When CuZnO2 (11-20) (P3m1, No. 156) (slab thickness = 4.8 Å) is calculated with DFT (PBEsol), the DOS near EF (about ±0.2 eV) is 0.915 states/eV per atom. We ran r2SCAN meta-GGA on RuNiAl2 (P4/mmm, No. 123) and found that its DOS near EF (about ±0.2 eV) is 0.330 states/eV per atom and its average band velocity magnitude at EF is 5.537 10⁵ m/s. We ran DFT (PBEsol) on Heusler Ni2MnSn (110) (slab thickness = 8.4 Å) and found that its DOS near EF (about ±0.2 eV) is 0.626 states/eV per atom, its spin polarization around the Fermi energy is -30.77 % and its maximum site-projected spin moment is 3.677 μB. We ran DFT-LDA on MoNi4 (I4/m, No. 87) and found that its DOS near EF (about ±0.2 eV) is 0.986 states/eV per atom. We ran DFT-LDA on the (001) surface of MoSi2-type Au2Al (I4/mmm) (17.4 Å film) and found that its DOS near EF (about ±0.2 eV) is 0.268 states/eV per atom. We ran vdW-DF-C09 on a sheet of AuBiAsCl (R3m) (4 layers) and found that its DOS near EF (about ±0.2 eV) is 0.647 states/eV per atom. When TaWN2 (010) (Cm, No. 8) (slab thickness = 4.5 Å) is calculated with DFT (PBEsol), the DOS near EF (about ±0.2 eV) is 0.307 states/eV per atom. We ran r2SCAN meta-GGA on L11 CuNi (remark: doubtful) and found that its DOS near EF (about ±0.2 eV) is 0.799 states/eV per atom. We ran DFT-LDA on CdSnAs2 (11-20) (R-3m, No. 166) (slab thickness = 8.0 Å) and found that its DOS near EF (about ±0.2 eV) is 0.443 states/eV per atom. We ran DFT (PBEsol) on ZnCdO2 (110) (P4/mmm, No. 123) (slab thickness = 4.5 Å) and found that its DOS near EF (about ±0.2 eV) is 0.065 states/eV per atom. When the (100) surface of NiCuAl2 (Imm2) (8.2 Å film) is calculated with DFT (PBEsol) (remark: doubtful), the DOS near EF (about ±0.2 eV) is 0.397 states/eV per atom. We ran DFT (PBE) on rocksalt HfC (110) (slab thickness = 4.9 Å) and found that its DOS near EF (about ±0.2 eV) is 0.473 states/eV per atom. When L12 ZrIr3 (Pm-3m) is calculated with BLYP, the DOS near EF (about ±0.2 eV) is 0.718 states/eV per atom and the average band velocity magnitude at EF is 5.126 10⁵ m/s. We ran DFT (PBE) on a film with its surfaces parallel to the (010) planes of HfZrSi2 (around 11 Å in thickness, indices relative to the ordered structure's axes) and found that its DOS near EF (about ±0.2 eV) is 0.667 states/eV per atom. We ran DFT (PBE) on ZrPtSi2 (Pmn21) and found that its DOS near EF (about ±0.2 eV) is 0.278 states/eV per atom, its Hill shear modulus is 50.39 GPa and its Young's modulus (Voigt–Reuss–Hill average) is 136.7 GPa. When ThOs2Si2 (100) (I4/mmm, No. 139) (slab thickness = 4.2 Å) is calculated with r2SCAN meta-GGA, the DOS near EF (about ±0.2 eV) is 0.811 states/eV per atom. We ran DFT-LDA on a two-dimensional (2D) nanosheet of Hf2TiSe6 (C2/m, No. 12) (N = 2 layers) and found that its DOS near EF (about ±0.2 eV) is 0.149 states/eV per atom. We ran DFT (PBEsol) on Ru2RhCo2 (11-20) (R3m, No. 160) (slab thickness = 5.2 Å) and found that its DOS near EF (about ±0.2 eV) is 1.548 states/eV per atom, its spin polarization around the Fermi energy is -8.85 % and its maximum site-projected spin moment is 1.708 μB. We ran DFT (PBEsol) on CoCu (11-20) (P-6m2, No. 187) (slab thickness = 7.4 Å) and found that its DOS near EF (about ±0.2 eV) is 1.148 states/eV per atom, its spin polarization around the Fermi energy is -66.83 % and its maximum site-projected spin moment is 1.823 μB. We ran DFT (PBEsol) on HfTiN2 (010) (C2/m, No. 12) (slab thickness = 4.6 Å) and found that its DOS near EF (about ±0.2 eV) is 0.624 states/eV per atom. When the (11-20) surface of CrNi3 (P-6m2) (4.9 Å film) is calculated with DFT (PBEsol) (remark: doubtful), the DOS near EF (about ±0.2 eV) is 1.631 states/eV per atom, the spin polarization around the Fermi energy is -33.91 % and the maximum site-projected spin moment is 2.185 μB. When orthorhombic NiGe (100) (Pnma, No. 62) (slab thickness = 10.5 Å) is calculated with DFT (PBE), the DOS near EF (about ±0.2 eV) is 0.431 states/eV per atom. When VNbC2 (11-20) (P-6m2, No. 187) (slab thickness = 8.8 Å) is calculated with RPBE, the DOS near EF (about ±0.2 eV) is 0.639 states/eV per atom. When hexagonal close-packed Re (11-20) (slab thickness = 12.4 Å) is calculated with r2SCAN meta-GGA, the DOS near EF (about ±0.2 eV) is 0.795 states/eV per atom.